| Compound | Case | Functional | Remark | Co-adsorption energy of both molecules before reaction (negative if bound) [eV] | Reaction energy (from the separated reactants to the separated products) [eV] | Reaction energy (from the separated reactants to the adsorbed products, before desorption) [eV] | Desorption energy of both gaseous products [eV] |
|---|---|---|---|---|---|---|---|
| α-cristobalite SiO2(101) with 4.9 single Si-OH groups per nm² | etch step (*CH2)SiF2(CH3) + HF(g) + H2O(g) → *CH3 + H2O(g) + SiF3(CH3)(g) (HF breaking the last Si-C back bond, with H2O as the proton's relay), A = 1.63 nm² per surface cell | HSE06-D3(BJ)//r2SCAN+rVV10 | not checked against measurements | -1.23 | -1.04 | -2.06 | 1.02 |